Calculated properties

Q: What does transition-state theory on RPBE give for an isolated Al adatom on Ni(111) under 1.5% biaxial tensile strain (remark: not checked against measurements)?
A: The surface-diffusion hop rate per path, lowest-barrier direction, 25 °C is 1.4e+11 s⁻¹.

Q: What does transition-state theory on r²SCAN+rVV10 with rev-vdW-DF2's prefactor give for In adatom on θ-TaN(0001) with 1 ML NH at the next N sites (remark: this method missed its lab check on barriers; the program warned about an electronic state; the slab's magnetism may be an artefact; an idealized termination; only a scale, as the barrier is under 3 kT)?
A: The surface-diffusion hop rate per path, lowest-barrier direction, 400 °C is 1.8e+11 s⁻¹.

Task: estimate the transition-state theory on RPBE with r²SCAN+rVV10's prefactor result for W adatom (single) on W(110), top layer W_3Mo in composition (remark: not checked against measurements; the added element's arrangement is assumed).
Answer: surface-diffusion hop rate per path, lowest-barrier direction, 25 °C 0.00088 s⁻¹, surface-diffusion hop rate per path, lowest-barrier direction, 100 °C 1.0 s⁻¹, surface-diffusion hop rate per path, lowest-barrier direction, 250 °C 3300 s⁻¹ and surface-diffusion hop rate per path, lowest-barrier direction, 400 °C 290000 s⁻¹

Q: What does transition-state theory on RPBE with rev-vdW-DF2's prefactor give for an isolated Au adatom on the bare RuAl(110) surface (remark: the same calculation in r2SCAN+rVV10 missed its lab check on barriers)?
A: The surface-diffusion hop rate per path, lowest-barrier direction, 25 °C is 3.3e+08 s⁻¹, the surface-diffusion hop rate per path, lowest-barrier direction, 100 °C is 1.7e+09 s⁻¹, the surface-diffusion hop rate per path, lowest-barrier direction, 250 °C is 1.1e+10 s⁻¹ and the surface-diffusion hop rate per path, lowest-barrier direction, 400 °C is 3e+10 s⁻¹.